Simulation summary

Within CCSD(T) with measured sublimation enthalpies and rev-vdW-DF2's formation energy of the solid, the reaction 2 RuCl4(g) + 17/3 SiH3N(CH3)2(g) → Ru2Si3(s) + 8/3 SiHCl3(g) + 17/3 CH3NCH2(g) + 10 H2(g) is found to have a ΔHr at 298 K of -8.40 eV.
Within ωB97M(2) with measured sublimation enthalpies, the reaction Ru(EtCp)(dmpd)(g) + 28 N2O(g) → Ru(s) + 14 CO2(g) + 10 H2(g) + 28 N2(g) (dmpd: 2,4-dimethylpentadienyl) (remark: the same calculation in ωB97M-V missed its lab check) is found to have a ΔHr at 298 K of -81.73 eV.